Simulation summary

crystal  system  functional  remark  result
H/Si0.5Ge0.5(100)-(2×1) with two H per dimer, one on each atom  Cl atom (bonded to Hf; one of 4 alike) of intact adsorbed HfCl4, θ = 0.82 nm⁻²  HSE06 ΔSCF on r²SCAN+rVV10 geometries  its lab check passed, but had no case like this; one random arrangement of the alloy  Cl 2p3/2 XPS peak position on a binding-energy scale zeroed at the adsorbate-free surface's vacuum level and calibrated with one measured line 204.32 eV
bare Rh(111)  Cl atom (bonded to H, and to Rh of the surface) of intact adsorbed HCl, coverage 1.01 per nm²  PBEsol ΔSCF on r²SCAN+rVV10 geometries  at best metastable, as a reacted form is lower  Cl 2p3/2 core-level binding energy relative to EF (calibrated against one experimental peak) 200.23 eV
pristine α-Al2O3(0001)  Cl atom (in Cl3Hf; bonded to Hf, and to Al of the surface; Cl-Hf 2.60 Å, Cl-surface Al 2.24 Å) of the adsorbed product of the step HfCl4 → HfCl3* + Cl*, θ = 0.73 nm⁻²  PBEsol ΔSCF on r²SCAN+rVV10 geometries  its lab check passed, but had no case like this; the product may have lower forms  Cl 2p3/2 XPS peak position on a binding-energy scale zeroed at the adsorbate-free surface's vacuum level and calibrated with one measured line 204.77 eV
Ru(0001) surface with a 1/4 ML p(2×2) oxygen adlayer in hcp hollow sites  Cl atom (bonded to Mo, and to Ru of the surface; one of 2 alike) of intact adsorbed MoCl5, θ = 0.99 nm⁻²  PBEsol ΔSCF on r²SCAN+rVV10 geometries  its lab check passed, but had no case like this; at best metastable, as a reacted form is lower  Cl 2p3/2 core-level binding energy relative to EF (calibrated against one experimental peak) 198.31 eV
bare NiAl (110) substrate  Cl atom (bonded to 2 Al and Ni of the surface) of reacted SOCl2 (split into OS (on Al and Ni) and 2 × Cl (on Al and Ni)), θ = 1.08 nm⁻²  r²SCAN ΔSCF on r²SCAN+rVV10 geometries  its lab check passed, but had no case like this; other products may be lower  Cl 2p3/2 core-level binding energy relative to EF (calibrated against one experimental peak) 198.77 eV
bare, unpassivated NiSi(010) (space group No. 62, Pnma setting, b shortest)  Cl atom (bonded to Zr, and to Ni of the surface) of intact adsorbed ZrCl4, θ = 0.89 nm⁻²  r²SCAN ΔSCF on r²SCAN+rVV10 geometries  its lab check passed, but had no case like this; the thin slab distorts; the surface is metastable, as it has a lower form; a bond of the surface opens  Cl 2p3/2 core-level binding energy relative to EF (calibrated against one experimental peak) 198.54 eV
bare amorphous InGaZnO4  Cl atom (bonded to Zr, and to In of the surface) of intact adsorbed ZrCl4, coverage 0.86 per nm²  HSE06 ΔSCF on r²SCAN+rVV10 geometries  its lab check passed, but had no case like this; one small patch, and a learned potential made the glass  Cl 2p3/2 XPS peak position on a binding-energy scale zeroed at the adsorbate-free surface's vacuum level and calibrated with one measured line 204.82 eV
β-Si3N4(0001) surface with 6.0 NH2 and 6.0 NH groups per nm²  Cl atom (in ClH4HfN2; bonded to Hf; accepting an H bond from N) of the adsorbed product of the step N-HfCl2(NH2)* + NH3 → N-HfCl(NH2)2* + HCl (earlier: HfCl4 binds at N-H and loses Cl as HCl, then NH3 replaces the grafted group's Cl with NH2, releasing HCl), θ = 0.67 nm⁻²  HSE06 ΔSCF on r²SCAN+rVV10 geometries  its lab check passed, but had no case like this; the product may have lower forms  Cl 2p3/2 XPS peak position on a binding-energy scale zeroed at the adsorbate-free surface's vacuum level and calibrated with one measured line 201.64 eV
hydroxyl-covered monoclinic HfO2(-111) with OH densities of 2.3 nm⁻² (terminal) and 2.3 nm⁻² (bridging)  Cl atom (bonded to Zr, and to 2 Hf of the surface) of intact adsorbed ZrCl4, θ = 0.76 nm⁻²  r²SCAN ΔSCF on r²SCAN+rVV10 geometries  its lab check passed, but had no case like this; at best metastable, as a reacted form is lower; a bond of the surface opens  Cl 2p3/2 XPS peak position on a binding-energy scale zeroed at the adsorbate-free surface's vacuum level and calibrated with one measured line 203.54 eV
bare Ir(111)  Cl atom (bonded to Ta, and to Ir of the surface; one of 4 alike) of intact adsorbed TaCl5, coverage 0.98 per nm²  r²SCAN ΔSCF on r²SCAN+rVV10 geometries  its lab check passed, but had no case like this  Cl 2p3/2 core-level binding energy relative to EF (calibrated against one experimental peak) 198.22 eV
hydroxylated monoclinic ZrO2(-111), with 4.5 bridging OH per nm²  Cl atom (in Cl3Hf; bonded to Hf, and to Zr of the surface) of the adsorbed product of the step O-H* + HfCl4 → O-HfCl3* + HCl, coverage 0.75 per nm²  r²SCAN ΔSCF on r²SCAN+rVV10 geometries  its lab check passed, but had no case like this; the product may have lower forms  Cl 2p3/2 XPS peak position on a binding-energy scale zeroed at the adsorbate-free surface's vacuum level and calibrated with one measured line 202.97 eV
bare (001) surface of C54-TiSi2  Cl atom (bonded to Ti of the surface; one of 2 alike) of reacted Cl2 (split into 2 × Cl (on Ti)), θ = 0.64 nm⁻²  RPBE ΔSCF on r²SCAN+rVV10 geometries  its lab check passed, but had no case like this; the thin slab distorts; the surface is metastable, as it has a lower form; other products may be lower  Cl 2p3/2 core-level binding energy relative to EF (calibrated against one experimental peak) 198.08 eV